Simulation summary

According to r2SCAN meta-GGA, B replacing Si paired with a C-on-Si antisite defect in 4H-SiC [P63mc, no. 186] (4H polytype, charge +1, on the Si site with 4 C at 1.88 to 1.89 Å, atom: Si with 4 C at 1.86 to 1.95 Å, 3.1 Å from the defect) has a Bader charge of Si (ground state) of 2.71 e and a change in the Bader charge of Si (from the perfect crystal) of -0.03 e. According to r2SCAN on r2SCAN+rVV10 geometries, a surface Si atom (bonded to Si and 4 Ti, and to Ta of the adsorbate; 0.1 Å below the adsorbate-free surface's top heavy atom; one of 2 alike) beside reacted TaF5 (split into F4Ta (on Si and Ti) and F (on Ti)) on clean C54-TiSi2(001) (coverage 0.64 per nm²) (remark: the thin slab distorts; the surface is metastable, as it has a lower form; other products may be lower) has a Bader charge of Si (ground state) of -0.65 e and a Bader charge of Si (with the core hole, counting its charge) of -1.17 e. According to r2SCAN on r2SCAN+rVV10 geometries, a surface Si atom (bonded to 3 Si, and to Cl and W of the adsorbate; 0.6 Å below the adsorbate-free surface's top heavy atom; one of 2 alike) beside reacted WCl5 (split into Cl3W (on Si) and 2 × Cl (on Si)) on Si(100)-p(2×2) (clean, buckled dimers) (coverage 0.85 per nm²) (remark: other products may be lower) has a Bader charge of Si (ground state) of 0.14 e, a Bader charge of Si (with the core hole, counting its charge) of -0.71 e and a range of the initial-state Si 2p3/2 shifts over the like atoms (highest less lowest) of 0.08 eV. At the r2SCAN on r2SCAN+rVV10 geometries level, a surface Si atom (bonded to 3 Ge, and to O of the adsorbate; 0.5 Å below the adsorbate-free surface's top heavy atom) beside intact adsorbed MoO2Cl2 on clean Si0.5Ge0.5(100)-p(2×2) with buckled dimers (coverage 0.82 per nm²) (remark: one random arrangement of the alloy; at best metastable, as a reacted form is lower) shows a Bader charge of Si (ground state) of 0.86 e and a Bader charge of Si (with the core hole, counting its charge) of 0.28 e. At the r2SCAN on r2SCAN+rVV10 geometries level, a Si atom (bonded to 2 H and 2 Cl, and to 2 N of the surface) of intact adsorbed SiH2Cl2 on (10-10) surface of AlN with one NH2 group bound to each outermost aluminum atom and one hydrogen atom to each outermost nitrogen atom (coverage 1.08 per nm²) (remark: partly dissociated, with a bond stretched by over 18%) shows a Bader charge of Si (ground state) of 2.81 e, a Bader charge of Si (with the core hole, counting its charge) of 2.18 e and an adsorbate's gain of Bader electrons with the core hole (which overstates the charge transfer) of 0.47. According to r2SCAN on r2SCAN+rVV10 geometries, a Si atom (bonded to 2 N and 2 C) of intact adsorbed SiMe2(NMe2)2 on a-Al2O3 (7.2 F/nm²) (coverage 0.90 per nm²) (remark: one small patch, and a learned potential made the glass; the surface is metastable, as it has a lower form) has a Bader charge of Si (ground state) of 2.89 e, a Bader charge of Si (with the core hole, counting its charge) of 2.26 e and an adsorbate's gain of Bader electrons with the core hole (which overstates the charge transfer) of 0.09.